Calculated properties

## LaCuMgSe3 in P21/m
r2SCAN results
mean longitudinal polar phonon: 27 meV